DFT results

| formula | system | theory | remark | minimum Si–N bond length [Å] | longest Si-N bond distance [Å] | bonded Si–H distance [Å] |
|---|---|---|---|---|---|---|
| bare (0001) face of beta-Si3N4 | surface Si atom (bonded to 3 N and H; 0.4 Å below the adsorbate-free surface's top heavy atom) beside intact adsorbed B2H6, at a coverage of 0.67/nm² | r2SCAN+rVV10 | the surface is metastable, as it has a lower form; at best metastable, as a reacted form is lower | 1.61 | 1.77 | 1.70 |